Simulation summary

When GaAl2BSb4 (Pm) is calculated with optPBE-vdW, the calculated smallest direct gap is 0.236 eV. We ran DFT-r2SCAN on tetragonal Ba2Sr2Cu (P4/mmm) and found that its formation energy is 0.02 eV/atom. When orthorhombic ordered Hf0.75Zr0.25C (Pmmm) (on the lattice of Hf3TaC4) is calculated with DFT-r2SCAN, the density of states within about 0.2 eV of the Fermi level is 0.113 states/eV per atom. When Ag2Ni2AsP (P4mm) (on the lattice of Rh2Ni2AsP) is calculated with MS-PBEl, the density of states within about 0.2 eV of the Fermi level is 0.607 states/eV per atom.